DFT results

Formula, System, Method, Remark, Result
the reaction SiH3CH3* → SiH2CH3* + H* on Si-terminated tetragonal WSi2(112) precovered with 8.0 Cl per nm², 1.24 nm² cell, harmonic transition-state theory on optB88-vdW//rev-vdW-DF2, "the same calculation in rev-vdW-DF2 missed its lab check on clean surfaces' barriers; the surface itself rearranges; the layer rearranges into a higher form than its reference, and a lower one may exist; the layer rearranges into a lower form than its reference; the layer has a lower arrangement that the search missed; counts from the reactant's rearranged layer; the top may be too high, as its layer is in a higher form than the reactant's; may include a further rebuilding of the surface", "common logarithm of the rate constant of the back reaction in s⁻¹ per site, at 300 °C and unit coverages -1.3"
reaction Ni(tmeda)Cl* + Al(CH3)2Cl2* → Ni(tmeda)(CH3)Cl* + Al(CH3)Cl2* on Al-terminated Ni2Al3(10-11), tmeda: tetramethylethylenediamine, harmonic transition-state theory on RPBE//rev-vdW-DF2, "a bond is so stretched that an adsorbate may be little more than its pieces; the barrier may be far too high, as the path may not begin at the reactant's lowest pose; further bonds break past the saddle", "common logarithm of the rate constant of the back reaction in s⁻¹ per site, at 300 °C and unit coverages -3.9"
the reaction SiH3CH3* → SiH2CH3* + H* on Si-terminated NbSi2(10-12) precovered with 16.9 Nb per nm², 1.53 nm² cell, harmonic transition-state theory on rev-vdW-DF2, "this method missed its lab check on clean surfaces' barriers; the surface itself rearranges; the layer rearranges into a lower form than its reference; an adsorbed state may be short-lived; the layer is metastable; no saddle, as the path falls straight to the products; may be too fast, as any rise to the separated fragments isn't counted", "common logarithm of the rate constant of the back reaction in s⁻¹ per site, at 300 °C and unit coverages 4.4"
dissociation of adsorbed SiH3Cl into adsorbed SiH2Cl and H on PF3-precovered Co/Si-terminated CoSi(100) (4.3 PF3/nm²), cell cross-section 1.17 nm^2, harmonic transition-state theory on optB88-vdW//rev-vdW-DF2, the same calculation in rev-vdW-DF2 missed its lab check on clean surfaces' barriers, "common logarithm of the rate constant of the back reaction in s⁻¹ per site, at 300 °C and unit coverages 11.0; decadic logarithm of the reactive sticking coefficient at 300 °C in the absence of blocking by the layer 0.0"
the reaction N2H4* + F* → NH2NH* + HF* on Pt(111), -, harmonic transition-state theory on r2SCAN+rVV10//rev-vdW-DF2, the same calculation in rev-vdW-DF2 missed its lab check on barriers, "common logarithm of the rate constant of the back reaction in s⁻¹ per site, at 300 °C and unit coverages 7.0"
decomposition of SiH3Cl* to SiH2Cl* + H* over silicon-terminated tetragonal MoSi2(112) with preadsorbed iodine (5.6 atoms/nm²), cell cross-section 1.24 nm^2, harmonic transition-state theory on r2SCAN+rVV10//rev-vdW-DF2, "the same calculation in rev-vdW-DF2 missed its lab check on clean surfaces' barriers; the surface itself rearranges; the layer rearranges into a higher form than its reference, and a lower one may exist; an adsorbed state may be short-lived; the search may have missed a lower arrangement of the layer", "common logarithm of the rate constant of the back reaction in s⁻¹ per site, at 300 °C and unit coverages 2.7"
reaction Ru(C2H5)Cp(CO)2* + O* → Ru(C2H4)Cp(CO)2* + OH* on Ru(0001), -, harmonic transition-state theory on RPBE//rev-vdW-DF2, "a ligand is bound by another atom than usual; an adsorbate's ring lies on the surface, and has nearly left its metal", "common logarithm of the rate constant of the back reaction in s⁻¹ per site, at 300 °C and unit coverages -7.6"
reaction SiH3CH3* → SiH2CH3* + H* on Si-terminated CoSi2(111) precovered with 2.7 Me-amd per nm², "1.49 nm² cell, Me-amd: N,N'-dimethylacetamidinate", harmonic transition-state theory on optB88-vdW//rev-vdW-DF2, "the same calculation in rev-vdW-DF2 missed its lab check on clean surfaces' barriers; an adsorbed state may be short-lived; the layer rearranges into a lower form than its reference; the layer has a lower arrangement that the search missed; counts from the reactant's rearranged layer; the top may be too high, as its layer is in a higher form than the reactant's", "common logarithm of the rate constant of the back reaction in s⁻¹ per site, at 300 °C and unit coverages -2.9"
the reaction Al(CH3CH(CH2)CH3)(Cp)* → Al(Cp)* + CH3CH(CH2)CH3* on Al/Ir-terminated IrAl(110), -, harmonic transition-state theory on r2SCAN+rVV10//rev-vdW-DF2, "the same calculation in rev-vdW-DF2 missed its lab check on barriers; the barrier may be far too high, as the top wasn't joined to the reactant; no saddle, as the path falls straight to the products", "common logarithm of the rate constant of the back reaction in s⁻¹ per site, at 300 °C and unit coverages 3.6"
the reaction Ta(NH)I4* → Ta(NH)I3* + I* on N-terminated ε-TaN(10-11), -, harmonic transition-state theory on rev-vdW-DF2, this method missed its lab check on barriers; a pose with a barely broken bond is lower, "common logarithm of the rate constant of the back reaction in s⁻¹ per site, at 300 °C and unit coverages 8.5"
reaction Ir(MeCp)* → Ir(cyclo[C(CH2)CHCHCHCH])* + H* on Ir(100), -, harmonic transition-state theory on rev-vdW-DF2, "this method missed its lab check on barriers; an adsorbate's ring lies on the surface, and has nearly left its metal; the barrier may be too low, as DFT didn't follow the whole path", "common logarithm of the rate constant of the back reaction in s⁻¹ per site, at 300 °C and unit coverages 2.7"
the reaction Si3H8* + Cl* → SiH3SiH2SiH2* + HCl* on Ni-terminated δ-Ni2Si(100) (axes b < a < c) precovered with 5.7 Cl per nm², 1.05 nm² cell, harmonic transition-state theory on RPBE//rev-vdW-DF2, "an adsorbed state may be short-lived; an adsorbate has partly split; the barrier may be too high, as the path starts above the reactants' lowest state; the layer rearranges into a higher form than its reference, and a lower one may exist; close to its periodic image, so may depend on the cell's size", "common logarithm of the rate constant of the back reaction in s⁻¹ per site, at 300 °C and unit coverages -5.3"
reaction Si3H8* → SiH3SiH2* + SiH3* on Ru/Si-terminated CsCl-type RuSi(110) precovered with 3.1 PF3 per nm², cell cross-section 0.97 nm^2, harmonic transition-state theory on optB88-vdW//rev-vdW-DF2, "the same calculation in rev-vdW-DF2 missed its lab check on clean surfaces' barriers; an adsorbate has partly split; the saddle has no imaginary mode on a rigid slab; the barrier may be too low, as DFT didn't follow the whole path", "common logarithm of the rate constant of the back reaction in s⁻¹ per site, at 300 °C and unit coverages -4.6"
Si3H8(ads) → SiH3SiH2SiH2(ads) + H(ads) on iPr-amd-precovered (1.3 nm⁻²) Ni/Si-terminated NiSi(111), "1.54 nm² cell, iPr-amd: N,N'-diisopropylacetamidinate", harmonic transition-state theory on optB88-vdW//rev-vdW-DF2, the same calculation in rev-vdW-DF2 missed its lab check on clean surfaces' barriers; getting through the layer probably has a higher barrier, "common logarithm of the rate constant of the back reaction in s⁻¹ per site, at 300 °C and unit coverages 2.6; decadic logarithm of the reactive sticking coefficient at 300 °C in the absence of blocking by the layer -0.9"
reaction Mo(PhMe)2* → Mo(cyclo[C(CH2)CHCHCHCHCH])(PhMe)* + H* on Mo(110) precovered with 9.1 O per nm², cell cross-section 1.75 nm^2, harmonic transition-state theory on rev-vdW-DF2, "this method missed its lab check on clean surfaces' barriers; the barrier may be too high, as the path starts above the reactants' lowest state; the layer rearranges into a higher form than its reference, and a lower one may exist", "common logarithm of the rate constant of the back reaction in s⁻¹ per site, at 300 °C and unit coverages -9.1"
reaction H2* → 2 H* on Al-terminated RuAl(100) precovered with 5.6 I per nm², cell cross-section 1.07 nm^2, harmonic transition-state theory on rev-vdW-DF2, this method missed its lab check on clean surfaces' barriers, "common logarithm of the rate constant of the back reaction in s⁻¹ per site, at 300 °C and unit coverages 2.5; decadic logarithm of the reactive sticking coefficient at 300 °C in the absence of blocking by the layer -9.4"
surface step SiH2Cl2* → SiH2Cl* + Cl* on the Si-terminated (011) facet of MnP-structured RhSi (axis convention b < a < c) at 12.6 Si/nm² precoverage, cell cross-section 1.58 nm^2, harmonic transition-state theory on rev-vdW-DF2, this method missed its lab check on clean surfaces' barriers; the surface itself rearranges; the search may have missed a lower arrangement of the layer, "common logarithm of the rate constant of the back reaction in s⁻¹ per site, at 300 °C and unit coverages 0.7"
hydrogenation of hfac* by H2O2* to hfacH* and OOH* on Cu(111), "Hhfac: hexafluoroacetylacetone (enol), hfac: hexafluoroacetylacetonate", harmonic transition-state theory on rev-vdW-DF2, this method missed its lab check on barriers, "common logarithm of the rate constant of the back reaction in s⁻¹ per site, at 300 °C and unit coverages 12.7"
reaction Rh(cyclo[CH2CHCHCHCHCH])(EtCp)* → Rh(EtCp)* + cyclo[CH2CHCHCHCHCH]* on Rh(100), -, harmonic transition-state theory on RPBE//rev-vdW-DF2, "the barrier may be far too high, as the path may not begin at the reactant's lowest pose", "common logarithm of the rate constant of the back reaction in s⁻¹ per site, at 300 °C and unit coverages -0.4"
the reaction SiH3Cl* → SiH2Cl* + H* on Si-terminated IrSi(011) (axes b < a < c) precovered with 8.9 Cl per nm², 1.57 nm² cell, harmonic transition-state theory on rev-vdW-DF2, "this method missed its lab check on clean surfaces' barriers; the layer rearranges into a higher form than its reference, and a lower one may exist; the saddle has no imaginary mode on a rigid slab; DFT didn't follow the whole path", "common logarithm of the rate constant of the back reaction in s⁻¹ per site, at 300 °C and unit coverages -1.3"
reaction Al(Me-amd)Cl* → AlCl* + Me-amd* on Al-terminated NiAl(100), "Me-amd: N,N'-dimethylacetamidinate", harmonic transition-state theory on r2SCAN+rVV10//rev-vdW-DF2, the same calculation in rev-vdW-DF2 missed its lab check on barriers; a lower minimum than the products' lies just after the saddle, "common logarithm of the rate constant of the back reaction in s⁻¹ per site, at 300 °C and unit coverages 6.1"
reaction NH* → H* + N* on Sc/Si-terminated ScSi(010) (axes c < a < b), -, harmonic transition-state theory on r2SCAN+rVV10//rev-vdW-DF2, the same calculation in rev-vdW-DF2 missed its lab check on barriers, "common logarithm of the rate constant of the back reaction in s⁻¹ per site, at 300 °C and unit coverages 1.1"
AlI3(a) → AlI2(a) + I(a) on RhAl(110)-Al/Rh, -, harmonic transition-state theory on r2SCAN+rVV10//rev-vdW-DF2, "the same calculation in rev-vdW-DF2 missed its lab check on barriers; a pose with a barely broken bond is lower; it probably has a faster way to split; no saddle, as the path falls straight to the products", "common logarithm of the rate constant of the back reaction in s⁻¹ per site, at 300 °C and unit coverages 9.5"
reaction Zr(cyclo[CCHCHCHCH])(Cp)* → Zr(Cp)* + cyclo[CCHCHCHCH]* on Al-terminated D023-ZrAl3(110), -, harmonic transition-state theory on r2SCAN+rVV10//rev-vdW-DF2, the same calculation in rev-vdW-DF2 missed its lab check on barriers, "common logarithm of the rate constant of the back reaction in s⁻¹ per site, at 300 °C and unit coverages 6.2"